DFT-r2SCAN run on Si dangling bond (backed by two Si and one O) with added OH near the interface of HfO2 on Si(001), 0.5 Å into the Si from interface 1, the upper (001) face of Si against HfO2 (remark: one site in one model; this method missed its lab check) finished: O-H bond length (charge state 0) = 0.975 Å, harmonic O-H stretch wavenumber (charge state 0) = 3542 cm-1, anharmonic O-H stretch wavenumber (charge state 0) = 3303 cm-1, harmonic O-D stretch wavenumber (charge state 0) = 2579 cm-1, anharmonic O-D stretch wavenumber (charge state 0) = 2453 cm-1